Simulation summary

ZnO (P63mc), wurtzite structure, in hydrostatic tension
functional: DFT-r2SCAN
minimum phonon frequency over q-points commensurate with a small supercell at an average linear strain of 10% (excluding acoustic modes at Γ, imaginary given as negative): 2.02 THz

beta-Ga2O3 (C2/m), Li on Ga's site next to Li on Ga's site, charge -1, spin 1/2, on the Ga site with 4 O at a mean 1.84 Å and the Ga site with 4 O at a mean 1.84 Å, about C2 symmetry, nucleus: Ga with 4 O at 1.83 to 1.86 Å, 1.84 Å from the atom with the most spin, mean of 2 alike
functional: PBEsol on HSE06 geometries
remark: the isotropic part lacks core polarization
⁶⁹Ga isotropic hyperfine coupling: -59.7 MHz
axial hyperfine coupling constant b of ⁶⁹Ga (with A∥ = a + 2b): 1.46 MHz

gaseous Fe(acac)3, name: tris(acetylacetonato)iron
functional: binary-encounter-Bethe (BEB) theory on Hartree-Fock orbitals with an ωB97M-V threshold
remark: not checked against measurements; its ionization threshold is unsure
σ_max (total electron-impact ionization): 44.7 Å²
electron energy at the ionization cross section maximum: 83 eV

amorphous Ga-Zn oxide (Ga:Zn = 5:1), Ga atom (with a share of the trapped electrons; neighbours O at 1.86, 1.88 and 1.90 Å; nearest metal Ga at 2.43 Å; 1.55 Å from the defect) at an O vacancy holding one H (charge -1; as H on metal; the missing O was bonded to 3 Ga; nearest metals Ga at 1.5 Å, Ga at 1.5 Å, Ga at 1.8 Å, Ga at 3.3 Å and Ga at 3.5 Å)
functional: DFT-r2SCAN
remark: such values missed their lab check; a learned potential made the glass; metals trap two of the electrons
⁷¹Ga C_Q: 17.9 MHz
quadrupolar asymmetry parameter ηQ: 0.41

cleavage of the Si-C bond in SiF₃-C₂H₅ by aqueous OH⁻, a cluster model for as-deposited and plasma-treated low-k dielectrics, 3 further explicit waters, etchant at 1 mol/L, associative path
functional: LC-ωPBE-D3(BJ)/SMD//B3LYP-D4
remark: this method missed its lab check
Gibbs free energy barrier at 25 °C (largest rise from the reactants or any preceding minimum): 141.3 kJ mol⁻¹
log10 of the Eyring rate constant per bond (s⁻¹) at 25 °C and 1 M etchant: -12.0

vitreous LaAlO₃, reaction Al-O + HCl → Al-Cl + H-O of one molecule with one Al-O bond, at one 1.73 Å bond picked as typical, with the attacked Al bonded to 4 O, and the leaving O to 2 Al and 2 La at angles of 84°, 118° and 131° to the bond, in the product
functional: r2SCAN+rVV10
remark: a learned potential made the glass; other bonds change too; the molecule falls apart with no barrier; the attacked bond doesn't fully break
distance between the attacked Al and the leaving O: 1.85 Å
separation between the Al under attack and the incoming molecule's Cl: 2.44 Å
d(Cl_molecule–H_transferred): 3.75 Å
leaving O–transferred H separation: 1.01 Å

V₂N (P3̄1m, #162), C bound to the N vacancy, the lowest of the inequivalent N sites, C next to 6 V
functional: DFT-r2SCAN
remark: rough, from a coarse k-mesh
relaxation volume: 1.0 Å³

the transition state of the gas-phase abstraction B(CH3)3 + Cl → B(CH2)(CH3)2 + HCl, doublet path
functional: ωB97X-D3(BJ)
interatomic distance R(C-H) of the cleaving bond: 1.31 Å
Mayer bond order of the scissile carbon–hydrogen bond: 0.50
bond-forming Cl···H distance: 1.53 Å
Cl–H Mayer bond order (forming bond): 0.50

α-cristobalite SiO2(101) with 4.9 single silanols per nm², band of the wag of CH2 bonded to C and N (mixed with the umbrella of CH3 bonded to C; 4 modes per cell) at the reacting site after the step O-H* + Hf(NEt2)4 → O-Hf(NEt2)3* + HNEt2, 1.6 nm² cell
functional: rev-vdW-DF2
remark: such values missed their lab check in r2SCAN+rVV10; the product may have lower forms
harmonic vibrational frequency (intensity-weighted average): 1351 cm⁻¹

amorphous ternary oxide containing gallium and zinc in a mole ratio of 1 to 1, O atom (neighbours Ga at 1.81 Å (which has 4 O), Ga at 1.82 Å (4 O), Zn at 2.03 Å (5 O)), defect-free, quenched sample 5
functional: r2SCAN ΔSCF
remark: not checked against measurements; a learned potential made the glass
oxygen 1s core-level binding energy minus its mean value in the film without defects: 0.00 eV

dissociation of adsorbed CHCCHC into adsorbed CCHCC and H on Ir(100)
functional: optB88-vdW//rev-vdW-DF2
remark: not checked against measurements
ΔE_rxn (species adsorbed separately): 0.39 eV

amorphous ternary oxide containing indium and gallium in a mole ratio of 1 to 2, In atom (neighbours O at 2.08, 2.10, 2.14, 2.17 and 2.34 Å; nearest metal Ga at 2.98 Å; 2.14 Å from the defect) at an O vacancy (charge +2; the missing O was bonded to 2 In and 1 Ga; nearest metals Ga at 2.0 Å, In at 2.1 Å, In at 2.5 Å, In at 3.0 Å and In at 3.2 Å)
functional: HSE06 on r2SCAN geometries
remark: such values missed their lab check, which had only other elements; a learned potential made the glass
quadrupole coupling constant C_Q of ¹¹⁵In: 326 MHz
quadrupolar asymmetry parameter ηQ: 0.24

SiC (P6₃mc, #186), N interstitial at the Si-core 90° basal Shockley partial dislocation, 4H polytype, Burgers vector 1/3⟨1-100⟩, line along ⟨11-20⟩, glide plane (0001), core structure: glide set, with the single-period reconstruction, one defect per 12.3 Å of line
functional: DFT-r2SCAN
remark: not checked against measurements
ε(+1/0) − E_VBM,bulk at the core: 1.02 eV
ε(0/-1) − E_VBM,bulk at the core: 1.55 eV
+3/+1 charge-state transition energy in the bulk crystal, away from the dislocation, referenced to the bulk valence band edge: 0.36 eV
+1/0 charge-state transition energy in the bulk crystal, away from the dislocation, referenced to the bulk valence band edge: 0.58 eV
0/-1 charge-state transition energy in the bulk crystal, away from the dislocation, referenced to the bulk valence band edge: 1.67 eV

Rh (Fm3̄m, #225), (111) cleavage through a layer of interstitial O, 4.0 O per nm² or 1 per 4 primitive cells of the plane, neutral cell, cut between atomic planes 2.19 Å apart
functional: r2SCAN+rVV10 on r2SCAN geometries
remark: not checked against measurements; r2SCAN probably overstates the clean faces' magnetism
segregation energy per O atom from the bulk to the relaxed fracture surface (negative for an embrittler): -3.25 eV
relaxed (W_sep − W_sep,pure)/W_sep,pure: -39.1 %
ideal work of separation to form two relaxed surfaces: 3.24 J/m2

the gas-phase silylation TaI5 + Si2Cl6 → Ta(SiCl3)I4 + SiCl3I
functional: ωB97M-V//ωB97X-D3(BJ)
remark: not checked against measurements
enthalpic barrier at 298 K from infinitely separated reactants along the singlet reaction path: 176.4 kJ mol⁻¹

free-standing α-Al₂O₃(112̄0) thin film (corundum, R3̄c, 6 cation layers), indexed on a 4.8 × 4.8 × 13.0 Å cell, with 1 × (O replaced by 2 Cl) on each face per 36 Å² cell
functional: r2SCAN+rVV10
remark: not checked against measurements
mean cation Bader charge QB in cation layer 1 from the surface, averaged over the upper and lower faces: 2.49 e
mean cation Bader charge QB in cation layer 2 from the surface, averaged over the upper and lower faces: 2.52 e
mean cation Bader charge QB in cation layer 3 from the surface, averaged over the upper and lower faces: 2.52 e